DFT results

| Compound | Space group | Theory | net spin moment [μB per atom] |
|---|---|---|---|
| AgHS | P4_1 | r2SCANh | 0.00 |
| Y2CSe | R-3m | DFT-r2SCAN | 0.00 |
| Cs2Mn2PN | P4mm | DFT-r2SCAN | 0.00 |
| TaZnGa | P4_122 | DFT-r2SCAN | 0.00 |
| LuTiO3 perovskite | - | DFT-r2SCAN | 0.20 |
| orthorhombic calcium zirconate | Pnma | DFT-PBE | 0.00 |
| TlSe-type thallium indium ditelluride | - | DFT-PBEsol | 0.00 |
| MgZrIrGa | F-43m | DFT-r2SCAN | 0.00 |